Computed values

With HSE06, we obtain for Mn on the Ga site next to S on the N site in GaN (charge 0, spin 5/2, about Cs symmetry, nucleus: Ga with 3 N at 1.91 to 1.92 Å and 1 S at 2.23 Å, 3.72 Å from the atom with the most spin, mean of 2 alike) a ⁶⁹Ga nuclear quadrupole coupling eQV_zz/h of 34.4 MHz, an asymmetry parameter η of 0.05, a net spin within the atom's Voronoi cell of 0.007 electrons, a local s-channel spin population (PAW-sphere projection) of 0.001 electrons, a p-orbital spin population in the atom's PAW sphere of 0.002 electrons and a d-projected spin magnetization within the atom's PAW sphere of 0.002 electrons.
Calculations on S on the O site next to a Ga vacancy defect in β-Ga2O3 (charge 0, spin 1/2, on the Ga site with 4 O at a mean 1.84 Å and the O site with 3 Ga at a mean 1.87 Å, about C1 symmetry, nucleus: Ga with 3 O at 1.83 to 1.87 Å and 1 S at 2.30 Å, 2.3 Å from the atom with the most spin) with DD-PBE0 on HSE06 geometries (remark: a lower, rearranged state exists) yield a ⁶⁹Ga nuclear quadrupole coupling eQV_zz/h of 38.4 MHz and a net spin within the atom's Voronoi cell of 0.010 electrons.